DFT results

[rev-vdW-DF2//r2SCAN+rVV10] pristine Mo(110), reaction Mo(PhEt)2 → Mo(PhEt)* + PhEt* (Mo(PhEt)2 = bis(ethylbenzene)molybdenum) at a full inhibitor layer of butanal (bound by butanal → C4H7O* + ½ H2; 5.9 per nm²), less one molecule per cell,, 1.54 nm² supercell (remark: not checked against measurements; a structure isn't fully relaxed; from a constrained structure, not a true saddle; the inhibitors move aside, over an unknown barrier): apparent barrier (transition state vs. separated reactants) = 7.67 eV, ΔE‡ (from the adsorbed state) = 8.22 eV, ΔE‡ shift of the TS level by the inhibitor (inhibited − uninhibited, best site on each) = 10.57 eV
[r2SCAN with semicore states] amorphous In-Ga-Zn oxide (In:Ga:Zn = 3:2:1), Ga atom (bonded to 5 O at 1.85 to 1.98 Å), defect-free, quenched sample 1 (remark: such values missed their lab check; a learned potential made the glass): quadrupole interaction constant C_Q of the ⁷¹Ga nucleus = -11.2 MHz
[HSE06+D3(BJ)] a Se vacancy with added 2 F near the interface of amorphous HfO2 on monolayer WSe2, 1.6 Å into the monolayer WSe2 from interface 1 (remark: one site in one model): spin-only total magnetic moment of the supercell, charge state -3 = 1 μ_B, highest Hirshfeld atomic spin density, on W, q = -3 = 0.45 μ_B
[DFT-HSE06] missing O atom near the interface of amorphous SiO2 with amorphous InGaZnO4, layer: amorphous InGaZnO4, distance from interface 2: 3.1 Å, bonded atoms: 1 Ga + 1 In + 1 Zn (remark: one site in one model; a metastable level; the glass itself may hold the carrier; this method missed its lab check): Et − Ev (+1/0), a-InGaZnO4 = 2.26 eV, depth of the (+1/0) defect level below the conduction band edge of amorphous InGaZnO4 = 0.36 eV, Et − Ev (+1/0), a-SiO2 = 3.43 eV, depth of the (+1/0) defect level below the conduction band edge of amorphous SiO2 = 4.04 eV